Computed values

HSE06 predicts that Mn at a substitutional site in Ge (lattice fixed at experiment, charge -2, spin S = 5/2, close to Td symmetry) has a net spin magnetization summed over all Ge sites of 0.37 electrons and a net spin magnetization summed over all Mn sites of 4.63 electrons.

PBEsol on HSE06 geometries gives P on Ge's site next to interstitial O in zinc-blende SiGe (F-43m) (an ordered alloy, charge 0, spin 1/2, about Cs symmetry) (remark: this charge is never the stable one; probably depends on the cell's size; sensitive to the k-mesh) a net spin magnetization summed over all Ge sites of 0.29 electrons, a net spin magnetization summed over all O sites of 0.02 electrons, a net spin magnetization summed over all P sites of 0.08 electrons and a net spin magnetization summed over all Si sites of 0.61 electrons.